First-principles data

Compound & Symmetry & System & Theory & Remark & Result \\
\hline
amorphous indium zinc oxide with an atomic In:Zn ratio of 1:3 & - & Zn atom (bonded to 4 O; 2.87 Å from the defect) at an O vacancy holding one H (charge -1; as H on metal; the missing O was bonded to 1 In and 3 Zn; nearest metals Zn at 1.5 Å, Zn at 1.7 Å, Zn at 1.8 Å, Zn at 2.6 Å and Zn at 2.9 Å) & r2SCAN & not checked against measurements; a learned potential made the glass; metals trap two of the electrons, and in HSE06 such forms are almost never as stable as charge +1; without the cell's charged background, about 0.2 eV higher per unit of positive charge; with the core hole its sign may differ & Zn 1s binding energy shift in the initial-state approximation, relative to the Zn mean in the pristine film -0.27 eV; defect-induced initial-state shift in the Zn 1s binding energy of the same atom -0.02 eV \\
theta-Al2O3 & C2/m & F on O's site next to a vacancy of O, in its lowest form at each charge & HSE06 & the supercell may bias an open shell's anisotropy; not checked against measurements & ε(+1/0) − E$_{VBM}$ at ΔV/V = -1.5% (hydrostatic) 5.811 eV; ε(+1/0) − E$_{VBM}$ at ΔV/V = +1.5% (hydrostatic) 5.741 eV; ε(+1/0) − E$_{VBM}$ at -2% biaxial (001) strain 5.765 eV; Fermi level above E$_{V}$ at which the stable charge state changes between +1 and 0, at -1% strain under uniaxial stress along [100] 5.775 eV; Fermi level above E$_{V}$ at which the stable charge state changes between +1 and 0, at +1% strain under uniaxial stress along [100] 5.781 eV \\